Computed values

| Compound | Space group | Case | Theory | Remark | Result |
|---|---|---|---|---|---|
| (100)-oriented Bi2S2Se surface | Immm | 12.2 Å film | HISS | doubtful: it includes the strain energy of another functional's geometry | surface energy 0.17 J/m^2 |
| zirconium chromium boride ZrCrB | P4/nmm | (001)-oriented surface, 6.7 Å film | SCAN+rVV10 | - | workfunction 3.81 eV |
| yttrium indium tin carbide Y4InSnC2 | P-6m2 | (11-20)-oriented surface, 5.4 Å film | HSE06 hybrid DFT | - | calculated VBM–CBM gap 0.00 eV |
| CuGePSe | R3m | (11-20) surface, 17.3 Å film | r2SCAN+SOC | doubtful: it includes the strain energy of another functional's geometry | surface energy 0.56 J/m^2 |